Computed values

r²SCAN+rVV10 gives a surface Co atom (bonded to 9 Co, and to 2 C of the adsorbate; 0.2 Å above the adsorbate-free surface's top heavy atom) beside intact adsorbed acetylacetone (enol) on pristine cobalt (0001) substrate (adsorbate coverage of 1.19 per nm²) a shortest Co–Co bond length of 2.43 Å, a longest Co–Co bond length of 2.54 Å, a minimum Co–C bond distance to the adsorbed species of 2.03 Å and a Co-C bond length to adsorbate (max) of 2.19 Å.